Computed values

r²SCAN+rVV10 predicts that CF2 adsorbed on bare NiSi(010), in the setting Pnma, whose b is the shortest axis (coverage 0.89 per nm², intact) (remark: the thin slab distorts; the surface is metastable, as it has a lower form; at best metastable, as a reacted form is lower in r2SCAN+rVV10; a bond of the surface opens) has a min. d(C–Si), adsorbate C to surface Si of 1.99 Å and a largest adsorption-induced change in C-F bond length of 0.109 Å.

transition-state theory on PBEsol with r²SCAN+rVV10's prefactor gives a lone copper adatom at a close-packed step on Cu(100) whose edge has germanium in every second site (remark: the same calculation in r2SCAN+rVV10 missed its lab check on barriers; the added element's arrangement is assumed) a Γ$_{hop}$ per path for step descent at 25 °C of 0.25 s⁻¹, a Γ$_{hop}$ per path for step descent at 100 °C of 110 s⁻¹, a Γ$_{hop}$ per path for step descent at 250 °C of 120000 s⁻¹ and a Γ$_{hop}$ per path for step descent at 400 °C of 5.7e+06 s⁻¹.

HSE06 on r²SCAN geometries gives InGaZnO$_{4}$ in the R3m structure with 25% Zr occupancy of the Ga positions (dopant density 3.1×10²¹ cm⁻³) (crystal with separate Ga and Zn layers, neutral dopants in a periodic supercell, undoped r2SCAN lattice parameters, without SOC) (remark: this method missed its lab check) a band-filling shift of the absorption edge for as many electrons in the rigid bands of the dopant-free host of 2.012 eV, an optical effective mass for the same electron doping modeled by a rigid Fermi-level shift in the undoped host of 0.637 m0 and an unscreened Drude plasma frequency of the pure host with equivalent rigid-band electron doping of 2.58 eV.

RPBE//r²SCAN+rVV10 gives the reaction O(surface) + Cl2(g) → 2 Cl(surface) + 1/2 O2(g) on bare HfO$_{2}$(001) (monoclinic, rearranged, 2.8 O replaced per nm², 2 Cl added per O removed) (surface unit cell of 1.05 nm²) (remark: not checked against measurements; a rebuilt layer, which a real surface needn't reach) a mean reaction energy between zero coverage and this coverage of -0.53 eV.

r²SCAN-D4//ωB97X-D3(BJ) gives the gas-phase ligand exchange Zn(CH3)2 + BH3 → ZnH(CH3) + BH2CH3 (remark: not checked against measurements) a ΔH$_{rxn}$ at 298 K of -31.5 kJ/mol.

GGA-PBEsol predicts that rutile TiO2 with 1 Zn for Ti and 2 interstitial H in 8 formula units (lowest arrangement found, stress-free, space group Cm, the ideal rutile cell's axes a ≤ b, single domain at 0 K and fixed strain) (remark: the same calculation in r2SCAN+rVV10 missed its lab check; undoped rutile TiO2 comes out much too soft) has a large-signal permittivity along c over ±1 MV/cm of 95.6, an electric-field-induced polarisation in the c direction at 1 MV/cm of 8.38 μC/cm2 and an energy stored per unit volume in a 1 MV/cm field parallel to c of 4.15 J/cm³.

DD-r²SCAN gives Mg on Si's site in diamond cubic Si (space group Fd-3m) (in its lowest form at each charge) a P$_{min}$ (q = 0), lowest principal value of the elastic dipole tensor P$_{ij}$ (P > 0 for expansion) of 4.7 eV, an intermediate principal elastic dipole component, charge 0 (sign convention: positive = expansive) of 5.5 eV and a largest principal value of the elastic dipole tensor in charge state 0 (positive for lattice expansion) of 11.3 eV.

RPBE//rev-vdW-DF2 gives the reaction Ir(C2H4)* → Ir* + C2H4* on Ir(111) precovered with 3.9 CO per nm² (1.03 nm² surface supercell) (remark: DFT didn't follow the whole path) an activation energy from the adsorbed reactant of 1.78 eV and an E$_{a}$,rev (from separately adsorbed products) of 0.21 eV.

HSE06-D3(BJ)//r²SCAN+rVV10 predicts that the reaction O-H* + MoO2Cl2 → O-MoO2Cl* + HCl at a full inhibitor layer of tris(dimethylamino)(methyl)silane (bound by SiMe(NMe2)3 + H* → SiC5H15N2* + C2H7N; 1.4 per nm²), less one molecule per cell, on a-SiO$_{2}$ (4.1 OH/nm²) (1.45 nm² surface unit cell) (remark: not checked against measurements; one patch of a glass that a learned potential made; the slab has a lower form) has an energy of the transition state with respect to the separated reactants of -0.20 eV, an E$_{TS}$ − E$_{IS}$, with the adsorbed state as initial state (IS) of 0.76 eV, a ΔE$_{rxn}$ (separated reactants → adsorbed products) of -0.76 eV and a reaction energy including product desorption, relative to the separated reactants of -0.21 eV.

PBEsol on HSE06 geometries gives the gallium self-interstitial in gallium phosphide (GaP) (charge 0, spin 1/2, about Cs symmetry, nucleus: P with 4 Ga at 2.33 to 2.36 Å, 5.16 Å from the atom with the most spin) (remark: this charge is never the stable one; the state is in doubt; the isotropic part lacks core polarization; in a test radical the isotropic part was over 25% off the all-electron value) an isotropic ³¹P hyperfine coupling constant of 54.5 MHz and an anisotropic part of the ³¹P hyperfine tensor, (A∥ − a$_{iso}$)/2 of 3.55 MHz.

RPBE//rev-vdW-DF2 predicts that the reaction CHC(O)CHC(C)O* + O* → CC(O)CHC(C)O* + OH* on Mo(111) (remark: not checked against measurements) has a reaction energy relative to isolated adsorbed species, without coadsorbate interactions of 0.68 eV.

rev-vdW-DF2//r²SCAN+rVV10 gives hexafluorobutadiene adsorbed on bare monoclinic ZrO2(-111) (coverage 0.75 per nm², reacted: split into C4F4 (on O and Zr) and 2 × F (on Zr), 2 C-F bonds opened) (remark: not checked against measurements; other products may be lower) a reactive adsorption energy relative to the gas-phase molecule (negative = exothermic) of -3.47 eV.

optB88-vdW//rev-vdW-DF2 predicts that an atomic chlorine overlayer on the silicon-terminated (210) face of HfSi (unit cell with b < c < a) (1.07 nm² surface supercell) (remark: not checked against measurements; the surface itself rearranges) has a mean formation energy per adsorbate at 9.4 per nm², against Cl$_{2}$(g) of -2.08 eV.

DFT-LDA gives charge-compensated Mg-doped tetragonal Hf$_{0.5}$Zr$_{0.5}$O$_{2}$ (P42/nmc) with Mg on 3.12% of cation sites and vacancies on 1.56% of O sites (in-plane lattice fixed to the polar phase's (111) plane at +3% biaxial strain, most stable orientation of this phase, one Zr$_{16}$Hf$_{15}$MgO$_{63}$ special quasirandom structure) (remark: not checked against measurements; the tetragonal cell is distorted, and is tetragonal only on average) an ε$_{∞}$ (mean) of 5.23.

ωB97M-V without VV10//ωB97X-D3(BJ) gives gaseous Ag(NH3) (name: amminesilver) (remark: not checked against measurements) an isotropic static electronic polarizability of 13.8 Å³.

r²SCAN-D4//ωB97X-D3(BJ) predicts that the gas-phase dissociative ionization e⁻ + EtNH2 → NHEt⁺ (rearranged) + H + 2 e⁻ (parent molecule: ethylamine) has a thermodynamic threshold energy at 0 K of 9.43 eV.